{"formula": "Ge-doped (20-21)[1-210] symmetric tilt GB in hcp Ru", "case": "solute concentration at the boundary of 1 atom/0.72 nm²", "xc": "DFT (r2SCAN)", "remark": "this method missed its lab check", "segregation energy at the most stable site, relative to a substitutional site in bulk Ru (negative = favorable segregation) [eV]": -0.63}
{"formula": "silver at the coincidence-lattice interface of ruthenium (0001) with the titanium-terminated (111) face of TiN", "case": "substituting on the most compressed Ru site, one solute atom per 1.01 nm², matched at 16:13 surface cells, rotated by 13.9°, TiN strained by 0.3% and 0.3%", "xc": "DFT (r2SCAN)", "remark": "not checked against measurements; an idealized interface, with no sites tried inside the TiN", "segregation energy relative to a substitutional site in bulk Ru (negative = favorable segregation) [eV]": -0.16}
{"formula": "Sn at the coincidence boundary between Ru (0001) and WC-prototype TaN (0001) terminated by N", "case": "Γ = 1/1.01 atoms/nm², 16:13 interface supercell, twisted by 13.9°, TaN lattice strained 2.2% and 2.2%", "xc": "DFT-PBEsol", "remark": "not checked against measurements; an idealized interface, with no sites tried inside the TaN", "segregation energy at the most stable site, relative to a substitutional site in bulk Ru (negative = favorable segregation) [eV]": -0.46}
{"formula": "P at the coincidence interface of Ru(0001) with Ti(0001)", "case": "one solute atom per 1.01 nm², matched at 16:13 surface cells, rotated by 13.9°, Ti strained by 2.2% and 2.2%", "xc": "RPBE", "remark": "not checked against measurements; an idealized interface, with no sites tried inside the Ti; a lower structure may exist", "segregation energy at the most stable site, relative to a substitutional site in bulk Ru (negative = favorable segregation) [eV]": -1.54}
{"formula": "Zn at the Ru(0001)/N-terminated wurtzite AlN(000-1) coincidence interface", "case": "substituting on the most compressed Ru site, one solute atom per 0.76 nm², matched at 4:3 surface cells, rotated by 30°, AlN strained by 0.5% and 0.5%", "xc": "DFT (r2SCAN)", "remark": "not checked against measurements; an idealized interface, with no sites tried inside the AlN", "segregation energy relative to a substitutional site in bulk Ru (negative = favorable segregation) [eV]": 0.39}
{"formula": "Ge at the coincidence interface of Ru(0001) with Si-terminated 3C-SiC(111)", "case": "one solute atom per 0.76 nm², matched at 4:3 surface cells, rotated by 30°, SiC strained by 1.4% and 1.4%", "xc": "RPBE", "remark": "not checked against measurements; an idealized interface, with no sites tried inside the SiC", "segregation energy at the most stable site, relative to a substitutional site in bulk Ru (negative = favorable segregation) [eV]": -0.64}